Computed values

Al-terminated Al<sub>3</sub>Ta(110) surface with adsorbed Al(CH<sub>3</sub>CH(CH<sub>2</sub>)CH<sub>3</sub>)I
functional: rev-vdW-DF2
closest Al(ads)–Ta(surf) contact: 2.70 angstrom
shortest bond from adsorbate Al to surface Al: 2.83 angstrom
closest I(ads)–Al(surf) contact: 2.84 angstrom
aluminum–carbon bond length in the adsorbate: 2.00 angstrom
maximum C–C bond distance in the adsorbate: 1.54 angstrom
aluminum–iodine bond length in the adsorbate: 2.75 angstrom